DFT results

hybrid DFT (HSE06) gives Ca2Pb4TeSe3S2 (Pmm2, orthorhombic) a photon energy at which the absorption coefficient reaches 10 μm⁻¹ of 2.214 eV, a R at 589 nm of 34.37 %, a n at 589 nm of 3.795, an extinction coefficient κ (λ = 589 nm) of 0.372, a n at 193 nm of 1.560 and an extinction coefficient κ (λ = 193 nm) of 1.887.

DFT (PBEsol) predicts that Fe5Ag4Ni (Pmmm, orthorhombic) has a mean density of states in a window of roughly ±0.4 eV centred on E_F of 0.871 states/eV per atom, a spin polarization around the Fermi energy of -63.25 % and a maximum spin magnetic moment on a single atom of 2.823 μB.

r2SCAN+SOC predicts that In2CrAlO6 (R3) has a maximum spin magnetic moment on a single atom of 2.841 μB and a largest orbital moment magnitude on any atom of 0.025 μB.

TM predicts that a neutral Au-on-Sb antisite (Au_Sb) in Ti4AuC2Sb (P-6m2, hexagonal) (32-atom cell, from the pure elements) (remark: doubtful: it includes the strain energy of another functional's geometry) has a defect formation enthalpy ΔH_f of -0.19 eV.

r2SCAN+D3(BJ)-ATM gives the Mg3Y2 (110) surface (P4/mmm, tetragonal) (7.9 Å film) (remark: doubtful: it includes the strain energy of another functional's geometry) a surface energy γ of 1.06 J/m^2.

hybrid DFT (HSE06) gives W4ReMo3Sn4 (Amm2) (remark: doubtful: it includes the strain energy of another functional's geometry) a formation energy of 0.04 eV atom⁻¹.

DFT (PBEsol) predicts that the (110) surface of MgRhCuSn (F-43m) (6.7 Å film) has an electron work function of 4.35 eV.

mBEEF predicts that the orthorhombic perovskite scandium orthoaluminate (100) surface (7.8 Å film) has an electron affinity χ of 3.23 eV.

DFT (PBEsol) predicts that Sn substituting for Bi in Ti2Bi (I4/mmm) (1 in 10) has a mean density of states in a window of roughly ±0.4 eV centred on E_F of 1.206 states/eV per atom.

DFT (PBEsol) gives Au5Al (P-62m, hexagonal) a mean density of states in a window of roughly ±0.4 eV centred on E_F of 0.301 states/eV per atom.

hybrid DFT (HSE06) predicts that Fr2NaLiTe2 (P-4m2, tetragonal) has a cell volume per atom of 39.5 A^3/atom.

PET-OMAD-S (machine-learned potential) gives the SrAu3 (10-10) surface (R-3m, rhombohedral) (12.1 Å film) a surface energy γ of 0.83 J/m^2.

DFT (PBEsol) gives a (001)-oriented film of Ta3Mo (about 11 Å thick ({332} on the underlying cubic axes), with W for the outermost Ta) an average nearest-neighbour interatomic distance of 2.641 Å, a height difference Δz between the highest and lowest atoms of 9.579 Å and a nearest-neighbour separation between a substitutional atom and the host film of 2.479 Å.

DFT-LDA gives the BaZrN2 (100) surface (P4/nmm, tetragonal) (4.1 Å film) an E_vac − E_VBM of 3.13 eV.

DFT (r2SCAN) gives a Sn substitutional on As (Sn_As) in GaAl3P2As2 (Amm2, orthorhombic) (1 in 8) a unit cell dimension a of 3.926 Å, a lattice parameter b of 7.907 Å, a c-axis length of 11.33 Å, an average distance from the dopant site to its 4 nearest neighbors of 2.599 Å and a relative change in mean atomic volume of 1.717 %.

PET-MAD-S 1.6 (machine-learned potential) gives a neutral Sb vacancy (site 1 of 8) in In3GaAl4Sb8 (Pm) (32-atom cell, from the pure elements) a defect formation enthalpy ΔH_f of 2.46 eV.

AM05 gives a Co substitutional on Cu (Co_Cu) in LaNi3Cu2 (P6/mmm, hexagonal) (1 in 12) a mean density of states in a window of roughly ±0.4 eV centred on E_F of 0.820 states/eV per atom, a spin polarization around the Fermi energy of -10.45 %, a net μ_spin per cell of 1.48 μB and a maximum spin magnetic moment on a single atom of 0.907 μB.

BEEF-vdW gives a C substitutional on Se (C_Se) (6-fold site) in Ti3Se4 (P6_3/m, hexagonal) (1 in 16) (remark: doubtful: the average over energy may be far from the value at the Fermi level itself, and can even change the other way) a mean density of states in a window of roughly ±0.4 eV centred on E_F of 0.652 states/eV per atom.

rev-vdW-DF2 gives H4MnS2Cl2 (C2/m, monoclinic) a magnetization M of 0.56 μB per atom.

DFT (PBEsol) gives SnPd7Te8 (P2/m, monoclinic) (middle pair) a mean density of states in a window of roughly ±0.4 eV centred on E_F of 0.525 states/eV per atom.

hybrid DFT (HSE06) predicts that a (100)-oriented film of CaPdAuGa2 (about 8 Å thick (on the ordered crystal's own axes), with Cd for the outermost Au) has a calculated E_gap of 0.00 eV.

DFT (r2SCAN) predicts that a Zr substitutional on Mo (Zr_Mo) in WC-type molybdenum monocarbide (1 in 18) has a substitution energy of 0.73 eV.

GAM predicts that a neutral Nb vacancy defect (Va_Nb) (site 4 of 4) in Nb4VC2N3 (P3m1, trigonal) (40-atom cell, from the pure elements) (remark: doubtful: it includes the strain energy of another functional's geometry) has a defect formation enthalpy ΔH_f of 2.98 eV.

DFT (PBEsol) gives Ba2SrIn2As2P2 (Cm, monoclinic) a cell volume per atom of 28.2 A^3/atom.